DFT results

formula	symmetry	theory	result
rhombohedral La3MgCo8	R3m, #160	r2SCAN	(ρλ)_max (worst transport axis) 55.6 ×10⁻¹⁶ Ω m²; transport spin polarization 15 %
hexagonal HfN	P6_3/mmc, #194	r2SCAN	(ρλ)_max (worst transport axis) 56.6 ×10⁻¹⁶ Ω m²
tetragonal BaMg4In2	P4_2/mnm, #136	r2SCAN	(ρλ)_max (worst transport axis) 22.0 ×10⁻¹⁶ Ω m²
monoclinic KEu2MoO6	C2/m, #12	r2SCAN	(ρλ)_max (worst transport axis) 207 ×10⁻¹⁶ Ω m²; transport spin polarization 100 %
tetragonal Ca2Au4ZnSn3	P-4m2, #115	r2SCAN	(ρλ)_max (worst transport axis) 19.6 ×10⁻¹⁶ Ω m²
NaNp2F8	P-1	r2SCAN+U	(ρλ)_max (worst transport axis) 424 ×10⁻¹⁶ Ω m²; transport spin polarization 100 %
tetragonal MgRu2Sn2	P4/mbm, #127	r2SCAN	(ρλ)_max (worst transport axis) 22.0 ×10⁻¹⁶ Ω m²
tetragonal Ti4NbC4	I4/m, #87	r2SCAN	(ρλ)_max (worst transport axis) 18.5 ×10⁻¹⁶ Ω m²
TiWRh6	P-6m2	r2SCAN	(ρλ)_max (worst transport axis) 10.1 ×10⁻¹⁶ Ω m²
hexagonal Ta2V3Sn	P6_3/mmc, #194	r2SCAN	(ρλ)_max (worst transport axis) 14.0 ×10⁻¹⁶ Ω m²
orthorhombic VNi5Ir6	Immm, #71	r2SCAN	(ρλ)_max (worst transport axis) 10.6 ×10⁻¹⁶ Ω m²; transport spin polarization -5 %
hexagonal ordered Rb0.5Na0.5In2	P6/mmm, #191	r2SCAN	(ρλ)_max (worst transport axis) 47.2 ×10⁻¹⁶ Ω m²